Computed values

At the r2SCAN on r2SCAN+rVV10 geometries level, a surface Mo atom (bonded to O and 10 Mo, and to F of the adsorbate; 1.1 Å below the adsorbate-free surface's top heavy atom) beside intact adsorbed SiF4 on Mo(110) surface with a 1/2 ML (2×1) oxygen overlayer in threefold sites (surface coverage 0.89 nm⁻²) (remark: partly dissociated, with a bond stretched by over 18%; at best metastable, as a reacted form is lower) shows a ground-state partial charge on Mo from Bader analysis of 0.50 e and a net Bader charge of the core-ionized molybdenum atom, core-hole charge included of 0.07 e.